Simulation summary

Task: estimate the B2GP-PLYP-D3(BJ)//ωB97X-D3(BJ) result for gaseous AsH2(OH) (name: hydroxyarsine) (remark: not checked against measurements).
Answer: vertical ionization energy 10.42 eV and adiabatic ionization energy 9.37 eV

Task: estimate the B2GP-PLYP-D3(BJ)//ωB97X-D3(BJ) result for gaseous AuBr (name: gold monobromide) (remark: not checked against measurements; includes a large, rough spin-orbit shift).
Answer: vertical ionization energy 9.80 eV and adiabatic ionization energy 9.81 eV

Task: estimate the r²SCAN-D4//ωB97X-D3(BJ) result for gaseous GeH2Et2 (name: diethylgermane) (remark: not checked against measurements).
Answer: vertical ionization energy 9.49 eV and adiabatic ionization energy 8.72 eV

Task: estimate the ωB97M-V//ωB97X-D3(BJ) result for gaseous MoCl2Br3 (name: tribromodichloromolybdenum) (remark: not checked against measurements; unsure, as CCSD(T) disagrees).
Answer: vertical ionization energy 9.33 eV